Simulation summary

Sr3CaAu6Ag2 (F222) (P = 0.5 GPa) was studied in GAM, where its theoretical band-gap energy equals 0.00 eV.
Within BEEF-vdW, Nb3SnS6 (P6322) is found to have a ΔH_f of -1.09 eV per atom.
Within r2SCAN, NiAgB2Cl8 (P-3m1) is found to have a ρ_calc of 2.968 g/cm^3, a mean distance to the closest neighbouring atom of 1.988 Å, a cell length a of 6.410 Å, a unit-cell parameter c of 7.419 Å and an average first-shell bond length around the Cl site of 1.866 Å.
Within HSE03, Pb6Se5Te (P-3m1) is found to have a theoretical band-gap energy of 0.74 eV.
Na2O (Pnma) was studied in HSE06+BSE, where its median energy of optical transitions equals 5.436 eV.
Fe3Pt4Si (I4/mmm) was studied in PET-OMat-S (machine-learned potential), where its softest optical mode frequency at q = 0 (negative if unstable) equals 65.46 cm-1.
Sc2NiAl3 (R-3m) was studied in TM, where its ΔH_f equals -0.56 eV per atom.
Nb3Cu (Pm-3n) was studied in r2SCAN, where its VRH Poisson's ratio equals 0.329, its polycrystalline longitudinal sound velocity equals 5.598 km s⁻¹, its S-wave velocity of the polycrystalline material equals 2.825 km s⁻¹ and its elastic Debye temperature θ_D equals 369.7 K.
Cr7Sn (Pm-3) was studied in MACE-MPA-0 (machine-learned potential), where its ΔH_f equals 0.27 eV per atom.
Within LDA, W2Ir3Ru3 (P-3m1) (cell parameters taken from Nb2Ir3Ru3) is found to have a density of electronic states g(E) within roughly 0.4 eV on either side of the Fermi level of 0.601 states/eV per atom.
Within r2SCAN, Hf2S (P63/mmc) (-1.6% uniaxial strain along [1-100]) is found to have a total energy per atom referenced to zero strain of 2.655 meV/atom and a uniaxial normal stress (compression negative) of -2.705 GPa.
HfZr2S3Se3 (R3) was studied in r2SCAN (remark: doubtful: it includes the strain energy of another functional's geometry), where its ΔH_f equals -1.69 eV per atom.